{"formula": "Sc3Zn2Si4 (scandium zinc silicide)", "sg": "C2/m", "xc": "r2SCAN meta-GGA", "mean distance from the Zn site to its 3 nearest neighbours [Å]": 2.385}